Simulation summary

Within r2SCAN, orthorhombic HfTaCo2 (Cmcm, orthorhombic) is found to have a mean Bader atomic volume of hafnium of 13.4 Å³, a mean Bader atomic volume of tantalum of 15.8 Å³ and a mean Bader atomic volume of cobalt of 15.7 Å³.
Within r2SCAN+rVV10, C20H15FN2O2 (P-1) is found to have an effective mass of holes at 11° to the ac-plane normal of 5.8 m₀, a mh at 10° to [100] of 8.8 m₀ and a hole effective mass at 3° from the c* axis of 37 m₀.